An In atom (bonded to 5 O; 3.94 Å from the defect) at an O vacancy (charge 0; the missing O was bonded to 1 In and 2 Ga; nearest metals In at 1.6 Å, Ga at 1.7 Å, Ga at 2.1 Å, Ga at 3.5 Å and Ga at 3.7 Å) in non-crystalline In–Ga–Zn oxide with [In]:[Ga]:[Zn] = 1:2:1 was studied in LAK on r2SCAN geometries (remark: such values missed their lab check, which had only other elements; a learned potential made the glass; the sign means little, as η is near 1), where its ¹¹⁵In NQCC (C_Q) equals 275 MHz.
Within PBEsol on r2SCAN+rVV10 geometries, a shorted capacitor of polar (Pca21) Hf0.5Zr0.5O2 (111) between Rh(111) electrodes (6 cation planes thick, ordered alloy, fcc Rh strained to fit the film, abrupt single-domain model, polarization counted from cubic fluorite, polarized from bottom to top, with one O vacancy just under cation plane 2 from the bottom (by its place in the cubic fluorite), on a site that is fourfold in the bulk, one per 45 Å², neutral cell) (remark: not checked against measurements; the defect is spread over several sites) is found to have an uncorrected vacancy formation energy referenced to O$_2$ at 0 K of 4.44 eV.
The model's 10 Ge atoms bonded to three Si and one Ge in the Si0.75Ge0.25 in a stack of nitrided SiO2 on Si0.75Ge0.25(110) strained to Si was studied in PBEsol on HSE06 geometries (remark: atoms' shifts narrowly missed their lab check; one small model of the interface), where its mean initial-state ΔBE(Ge 2p) relative to the Si$_{0.75}$Ge$_{0.25}$ interior average equals 0.01 eV, its minimum initial-state ΔBE(Ge 2p) vs. mean line in the Si$_{0.75}$Ge$_{0.25}$ interior equals -0.06 eV and its maximum germanium 2p binding-energy shift neglecting final-state relaxation, relative to the Si$_{0.75}$Ge$_{0.25}$-interior mean equals 0.04 eV.
the gas-phase reaction Al(acac)3 + HF → AlF(acac)2 + Hacac (acac: acetylacetonato) was studied in transition-state theory on ωB97M(2)//PBE0-D3(BJ) (remark: not checked against measurements; the barrier from the reactants' complex may be much higher), where its log10(k′/s⁻¹), with k′ the pseudo-first-order rate constant at 100 Pa co-reactant and 200 °C equals -9.4, its log10(k′/s⁻¹), with k′ the pseudo-first-order rate constant at 100 Pa co-reactant and 300 °C equals -7.2 and its log10(k′/s⁻¹), with k′ the pseudo-first-order rate constant at 100 Pa co-reactant and 400 °C equals -5.7.
Within HSE06 on r2SCAN+rVV10 geometries, a bilayer of α-In2Se3 (fourfold side up) on α-In2Se3 (fourfold side down) in AbBcA CaBbC stacking (sites lettered from the bottom, anions in capitals) (remark: not checked against measurements) is found to have a VBM energy at 0.30 of the Γ→M path referenced to the vacuum level above of -5.504 eV, a layer-resolved VBM weight (layer 1, numbered bottom to top) of 50 %, a layer-resolved VBM weight (layer 2, numbered bottom to top) of 50 %, an E$_{CBM}$(Γ) − E$_{vac}$ (top side) of -4.135 eV, a projected weight of the lowest-energy conduction band state on layer 1 from the bottom of 50 % and a projected weight of the lowest-energy conduction band state on layer 2 from the bottom of 50 %.
Interstitial helium at an intrinsic stacking fault on the (111) plane of cubic zinc monoselenide in #216 (charge state 0) was studied in PBEsol on r2SCAN geometries (remark: not checked against measurements), where its ΔE$_{seg}$, most favourable site in the fault, negative values favouring segregation equals -0.142 eV.
the gas-phase reaction ZnMe(NEtMe) → ZnMe + NEtMe was studied in a collision-limit estimate on CCSD(T)//PBE0-D3(BJ) (remark: not checked against measurements), where its log10 of an upper bound on the high-pressure rate constant in s⁻¹ at 200 °C equals -16.3, its log10 of an upper bound on the high-pressure rate constant in s⁻¹ at 300 °C equals -10.2 and its log10 of an upper bound on the high-pressure rate constant in s⁻¹ at 400 °C equals -5.9.
The etch step (*O)3Hf(OH) + HF(g) → (*O)3HfF + H2O(g) (HF replacing OH; Hf in place of the reacting Si atom) on α-cristobalite SiO$_2$ cut along the (101) plane and hydroxylated to 4.9 Q³ Si–OH groups per nm² (in-plane cell area of 1.63 nm²) was studied in r2SCAN+rVV10 (remark: the saddle covers only a later part of the step; so low a frequency is only rough), where its transition-state imaginary frequency ν‡ (lower limit) equals 85 cm-1.
Within a collision-limit estimate on r2SCAN-D4//PBE0-D3(BJ), the gas-phase reaction BCl2(NH2) → BCl2 + NH2 (remark: not checked against measurements) is found to have a log10 of an upper bound on the high-pressure rate constant in s⁻¹ at 200 °C of -40.1, a log10 of an upper bound on the high-pressure rate constant in s⁻¹ at 300 °C of -29.8 and a log10 of an upper bound on the high-pressure rate constant in s⁻¹ at 400 °C of -22.6.
Within PBEsol on r2SCAN+rVV10 geometries, the CoSi$_2$(001)/Pca2_1-Hf$_{0.5}$Zr$_{0.5}$O$_2$(001)/CoSi$_2$(001) junction in short circuit with Si termination of both electrodes (8 cation planes thick, ordered alloy, fluorite-type CoSi2 strained to fit the film, abrupt single-domain model, polarization counted from cubic fluorite, with 1 O removed for each outermost cation at its top interface, polarized away from the top interface) (remark: not checked against measurements; the electrode is strained by up to 5.1%) is found to have an out-of-plane internal field E$_{int}$ in the film (positive if parallel to the polarization) of 0.1 MV/cm.
Within transition-state theory on HSE06-D3(BJ)//r2SCAN+rVV10, the reaction O-[C3H9Si]* + MoO2Cl2 → O-MoOCl2(O[C3H9Si])* at a full inhibitor layer of (dimethylamino)trimethylsilane (bound by SiMe3(NMe2) + H* → SiC3H9* + C2H7N; 2.7 per nm²), less one molecule per cell, on amorphous MoO3 with 4.1 OH per nm² (a model of molybdenum's native oxide) (1.46 nm² cell, gas at 10 Pa) (remark: not checked against measurements; from a constrained structure, not a true saddle; one patch of a glass that a learned potential made; with estimated vibrations) is found to have a log10 of the rate constant from the adsorbed state in s⁻¹ at 400 °C of -6.0.
Within r2SCAN+rVV10 with HSE06 band edges, Si$_{O}$ in alpha-tin(II) oxide (each chemical potential set to the energy per atom of the pure element) (remark: an unsure finite-size correction; not checked against measurements) is found to have an E$_{form}$ (E$_F$ at midgap) of 6.81 eV and a favored charge state for the Fermi level at the gap center of 0.00 e.
Within r²SCAN, an In atom (bonded to 5 O; 2.48 Å from the defect) at interstitial H (charge -1; as H on metal; nearest metals In at 1.8 Å, In at 2.5 Å, In at 2.9 Å, Zn at 3.3 Å and Zn at 3.5 Å) in amorphous In-Ga-Zn oxide (In:Ga:Zn = 4:1:1) (remark: such values missed their lab check, which had only other elements; a learned potential made the glass; usually not the lowest form at this charge; includes a lasting rearrangement of the glass) is found to have a ¹¹⁵In NQCC (C_Q) of 337 MHz and a quadrupolar asymmetry parameter η$_Q$ of 0.33.
Within transition-state theory with Eckart tunneling on ωB97M-V//ωB97X-D3(BJ), the gas-phase protolysis SiF4 + HCl → SiClF3 + HF (remark: this method missed its lab check on rates) is found to have a log10(k$_∞$/cm³ molecule⁻¹ s⁻¹) at 100 °C of -34.3, a log10(k$_∞$/cm³ molecule⁻¹ s⁻¹) at 200 °C of -29.7, a log10(k$_∞$/cm³ molecule⁻¹ s⁻¹) at 300 °C of -26.7 and a log10(k$_∞$/cm³ molecule⁻¹ s⁻¹) at 400 °C of -24.5.
The etch step (*Ge)(*GeH)(*Si)Si(OH) + HF(g) + HF(g) → (*Ge)(*Si)SiF(OH) + *GeH2 + HF(g) (HF breaking the Si-Ge dimer bond, with a second HF as the proton's relay) on Si$_{0.5}$Ge$_{0.5}$(100) surface with OH on the Si atom and H on the Ge atom of every dimer, on alternating sides of the dimer row (reactant geometry at Si: r(Si–O) = 1.66, r(Si–Si) = 2.36, r(Si–Ge) = 2.40 and 2.46 Å, scissile bond 2.46 Å, A$_{cell}$ = 1.22 nm²) was studied in r2SCAN+rVV10 (remark: one random arrangement of the alloy), where its Δμ$_⊥$ per cell (outward positive, post-step minus pre-step surface, any gas product gone) equals 0.01 e Å.
Within ωB97M-V//r2SCAN+rVV10, the reaction In(OiPr)3* + 3 H* (on O) → In vacancy holding 3 H + In(OiPr)3(g) at a top In atom (originally bonded to 5 O) on clean bixbyite In$_2$O$_3$(111) (cell area 1.78 nm²) (remark: not checked against measurements; a state may be metastable) is found to have an etch product desorption energy of 4.71 eV.